DFT results

At the r2SCAN+rVV10 level, one Sc atom on free-standing monolayer h-BN with a single N vacancy (remark: this method missed its lab check) shows a ΔE_TS for atom permeation, referenced to the gas-phase atom of 0.32 eV, an E_f of the penetration transition state (μ_Sc = bulk Sc) of 4.52 eV and an energy relative to an adatom on the pristine sheet at the transition state for passing through of 0.97 eV.
At the r2SCAN+rVV10 level, one Cr atom on a free-standing 1H-WS2 sheet with an O impurity on one S site of the upper surface (remark: this method missed its lab check; the path crosses beside the opening) shows a ΔE_TS for atom permeation, referenced to the gas-phase atom of 2.49 eV, an E_f of the penetration transition state (μ_Cr = bulk Cr) of 6.24 eV and an energy relative to an adatom on the pristine sheet at the transition state for passing through of 3.53 eV.
At the rev-vdW-DF2 on r2SCAN+rVV10 geometries level, single Ir atom on unsupported 1H-phase MoSe2 monolayer with a Mo vacancy and three of the Se atoms bonded to it also missing, cut from the upper face (remark: the same calculation in r2SCAN+rVV10 missed its lab check; the top is a crossing of two electronic states) shows a ΔE_TS for atom permeation, referenced to the gas-phase atom of -7.75 eV and an energy relative to an adatom on the pristine sheet at the transition state for passing through of -4.59 eV.
At the r2SCAN+rVV10 level, single Rh atom on freestanding 1T-PtSe2 monolayer with two Se vacancies at nearest sites on opposite faces (remark: this method missed its lab check) shows a ΔE_TS for atom permeation, referenced to the gas-phase atom of -3.71 eV, an E_f of the penetration transition state (μ_Rh = bulk Rh) of 2.08 eV and an energy relative to an adatom on the pristine sheet at the transition state for passing through of -0.77 eV.
At the RPBE on r2SCAN+rVV10 geometries level, one Ir atom on free-standing monolayer 1H-MoTe2 with O in place of one Te of the upper face (remark: the same calculation in r2SCAN+rVV10 missed its lab check; may not be converged) shows a ΔE_TS for atom permeation, referenced to the gas-phase atom of -2.60 eV and an energy relative to an adatom on the pristine sheet at the transition state for passing through of 0.12 eV.
According to RPBE on r2SCAN+rVV10 geometries, single Ta atom on freestanding 1T-ZrS2 monolayer with one S vacancy in the top S layer (remark: the same calculation in r2SCAN+rVV10 missed its lab check; may not be converged) has a ΔE_TS for atom permeation, referenced to the gas-phase atom of -3.64 eV and an energy relative to an adatom on the pristine sheet at the transition state for passing through of 1.69 eV.
At the HSE06+rVV10 on r2SCAN+rVV10 geometries level, one Re atom on suspended graphene with a tetravacancy of one C and its three nearest neighbours, mono-H-terminated at all 6 rim atoms (remark: the same calculation in r2SCAN+rVV10 missed its lab check; a second code binds it more weakly) shows a ΔE_TS for atom permeation, referenced to the gas-phase atom of -1.01 eV.
According to HSE06-D3(BJ) on r2SCAN+rVV10 geometries, an isolated sulfur atom on freestanding graphene with a one-ring, six-atom nanopore whose 6 rim carbons are replaced by oxygen (remark: r2SCAN+rVV10 missed the one such barrier measured; partly strain, at r2SCAN+rVV10's lattice constant) has an energy at the permeation saddle point (free-atom limit taken as zero) of 0.05 eV.